Ni on Zr's site in ZrO2 (space group P42/nmc) (with the pure elements as reservoirs) was studied in HSE06 (remark: a hybrid suits this metal reservoir poorly; not checked against measurements), where its formation energy with Fermi level at valence band top (charge +1) equals 8.40 eV.
Co diffusion along the symmetric tilt grain boundary of hcp Ru with boundary plane (11-21) and tilt axis [1-100] was studied in RPBE (remark: the same calculation in r2SCAN missed its lab check), where its segregation energy from its most stable site in bulk Ru (negative if bound) equals -0.24 eV.
Within HSE06 on r²SCAN geometries, a Ga atom (bonded to 5 O; 3.47 Å from the defect) at an O vacancy holding two H (charge +2; as one H on metal and a hydroxyl; the missing O was bonded to 2 In and 2 Ga; nearest metals Ga at 1.9 Å, In at 2.2 Å, In at 2.3 Å, Ga at 3.3 Å and Ga at 3.5 Å) in In-Ga-O in the amorphous phase (In:Ga at. ratio 2:1) (remark: such values missed their lab check; a learned potential made the glass) is found to have a quadrupole coupling C_Q of ⁷¹Ga of 17.0 MHz.
The reaction Hf-O + NH3 → Hf-NH2 + H-O of one molecule with one Hf-O bond in vitreous HfAl2O5 (at one 1.95 Å bond picked for a low transition state, with the attacked Hf bonded to 6 O, and the leaving O to 1 Al and 1 Hf at an angle of 161° to the bond) was studied in r²SCAN on r²SCAN+rVV10 geometries (remark: barely checked against measurements; a learned potential made the glass; other bonds change too; probably about 0.2 eV too low, to judge by coupled cluster on molecules; the search is unsure in glasses with a metal; next to no barrier is left with zero-point energy; the attacked bond doesn't fully break), where its activation barrier (from the molecule's lowest state beside the bond) equals 0.04 eV.
the Si-Si bond-breaking attack of OH⁻(aq) on the Si(SiH3)3-SiH3 cluster model of silicon (3 further explicit waters, etchant at 1 mol/L, associative path) was studied in ωB97M-V/SMD//B3LYP-D4 (remark: this method missed its lab check), where its Gibbs energy of the reactant complex relative to the separated reactants (25 °C) equals 34.2 kJ/mol, its Gibbs energy of the first transition state relative to the separated reactants (Si-O forms, 25 °C) equals 50.1 kJ/mol, its Gibbs energy of the first intermediate relative to the separated reactants (adduct, 25 °C) equals 42.6 kJ/mol, its Gibbs energy of the second intermediate relative to the separated reactants (with the bond broken and a new group on the center, 25 °C) equals 40.4 kJ/mol, its Gibbs energy of the third transition state relative to the separated reactants (H transfer, 25 °C) equals 57.7 kJ/mol and its Gibbs energy of the product complex relative to the separated reactants (25 °C) equals -52.9 kJ/mol.
A C atom (in a molecule with no bond to the surface; bonded to 3 H and Si) of intact adsorbed SiMe(OMe)3 on OH-terminated α-cristobalite SiO2(101) bearing 4.9 single Si–OH groups per square nanometer (coverage 0.61 per nm²) was studied in r²SCAN ΔSCF on r²SCAN+rVV10 geometries (remark: its lab check passed, but had no case like this), where its core-level C 1s binding energy (from the vacuum level of the adsorbate-free surface, calibrated to one measured line) equals 290.88 eV.
the reaction Si2H6* → 2 SiH3* on Si-terminated tetragonal MoSi2(112) precovered with 16.9 F per nm² (1.24 nm² cell) was studied in harmonic transition-state theory on RPBE//rev-vdW-DF2 (remark: the surface itself rearranges; the layer has a lower arrangement that the search missed; the layer rearranges into a higher form than its reference, and a lower one may exist; may include a further rebuilding of the surface; only an estimate, as no saddle converged; the reactant is unbound in this method, so this means little), where its log10 of the forward rate constant in s⁻¹ (200 °C) equals -30.7, its log10 of the forward rate constant in s⁻¹ (300 °C) equals -23.2 and its log10 of the forward rate constant in s⁻¹ (400 °C) equals -17.8.
Within PBEsol + harmonic transition-state theory on rescaled r²SCAN geometries and vibrations, diffusion of interstitial Cl in W (wolfram) (space group Pm-3n, cubic) (remark: not checked against measurements; most of the impurity would be trapped at vacancies, so a measured diffusivity would be lower) is found to have a log10 of the diffusivity in m²/s (100 °C) of -20.5, a log10 of the diffusivity in m²/s (400 °C) of -14.0, a log10 of the diffusivity in m²/s (800 °C) of -10.9, an activation energy of diffusion (Arrhenius slope at 400 °C) of 1.09 eV and a log10 of the diffusion prefactor D0 in m²/s (400 °C) of -5.8.
A complex of Sr incorporated on the La sublattice and H in an interstitial position in A-lanthanum sesquioxide (charge -1, spin 1/2, about Cs symmetry, nucleus: O with 3 La at 2.32 to 2.34 Å, 1 H at 2.47 Å and 1 Sr at 2.58 Å, 2.47 Å from the atom with the most spin) was studied in r²SCAN on HSE06 geometries (remark: this charge is never the stable one), where its quadrupole coupling eQVzz/h of ¹⁷O equals -0.72 MHz and its net spin on the atom (in its Voronoi cell) equals 0.061 electrons.
Within PBEsol, W-for-Ti substitutional defect at the coincidence heterointerface between C54 TiSi2(001) and Ru(0001) (one solute atom per 0.79 nm², matched at 1:3 surface cells, rotated by 29.9°, Ru strained by 2% and 1.4%, with a the shortest axis and c the longest) (remark: not checked against measurements; an idealized interface, with no sites tried inside the Ru) is found to have a segregation energy from a substitutional site in bulk TiSi2 (negative if bound) (most stable site) of 0.10 eV.
An O atom (neighbours Ga at 1.81 Å (which has 4 O), Ga at 1.85 Å (4 O), Ga at 2.01 Å (4 O); 2.46 Å from the defect) at an O vacancy with one H 2.1 Å away (charge -1; as H on metal; the missing O was bonded to 3 Ga; the metals nearest to the vacant site are Ga at 1.4 Å, Ga at 1.6 Å, Ga at 2.2 Å, Ga at 3.2 Å and Ga at 3.6 Å) in amorphous Ga2O3 was studied in r²SCAN ΔSCF (remark: not checked against measurements; a learned potential made the glass; metals trap two of the electrons; without the cell's charged background, about 0.2 eV higher per unit of positive charge), where its core-level O 1s binding-energy shift (relative to its element's mean in the defect-free film) equals -0.45 eV.
Within PBEsol, polar Pca2₁ HfO2 with cation-site fractions of 6.25% La and 6.25% V (stress-free, one quasi-random Hf28La2V2O64 cell, lowest unconstrained path found for polarization reversal in 32 formula units) (remark: not checked against measurements; the path passes a structure below both polar states) is found to have a switching barrier of 8.2 meV per formula unit.
gaseous MoH(CH3O)I4 was studied in ωB97X-D3(BJ), where its dipole moment equals 4.17 D.
Within r2SCAN, Sc on Si's site in RhSi (space group Pnma) (remark: not checked against measurements) is found to have a solution energy (against bulk Sc and bulk Si) of 0.86 eV.
the reaction Al(CH3)F* → Al(CH3)* + F* on Pt(111) was studied in harmonic transition-state theory on RPBE//rev-vdW-DF2 (remark: a bond is so stretched that an adsorbate may be little more than its pieces), where its log10 of the forward rate constant in s⁻¹ (200 °C) equals -5.6, its log10 of the forward rate constant in s⁻¹ (300 °C) equals -2.3 and its log10 of the forward rate constant in s⁻¹ (400 °C) equals 0.1.
the gas-phase ligand exchange Ni(CH2CHCH2)Cp + SiH2I2 → NiCpI + SiH2ICH2CHCH2 was studied in ωB97M-V//ωB97X-D3(BJ), where its Eckart tunneling factor at the highest transition state (100 °C, triplet path) equals 1, its Eckart tunneling factor at the highest transition state (200 °C, triplet path) equals 1, its Eckart tunneling factor at the highest transition state (300 °C, triplet path) equals 1 and its Eckart tunneling factor at the highest transition state (400 °C, triplet path) equals 1.